Q: What does DFT-r2SCAN give for MgCo2O4 (Imma)?
A: The calculated band gap is 0.30 eV.

Task: estimate the r2SCAN0 result for hexagonal LiKSiF₆ (P6₃mc).
Answer: calculated band gap 11.59 eV